First-principles data

CsRbLi2TiSe4 [P2]
functional: PBEsol
lowest optical-branch frequency at the BZ center (negative for an imaginary mode): 22.41 cm-1
ε∞ (isotropic average): 4.408
static refractive index n(0) averaged over directions: 2.100

MoMn2Al [Fm-3m], under biaxial strain of -4.5% in the (001) plane
functional: MACE-MPA-0 (machine-learned potential)
lowest optical-branch frequency at the BZ center (negative for an imaginary mode): 186.8 cm-1